Calculated properties

According to WC, Na2InAlTe4 (I-4) has a C13 of 18.91 GPa, a C33 of 15.09 GPa, a C44 of 10.00 GPa, a Poisson's ratio ν_H in the Hill approximation of 0.354, a polycrystalline longitudinal sound velocity of 2.545 km s⁻¹ and an aggregate shear-wave velocity V_S of 1.208 km s⁻¹.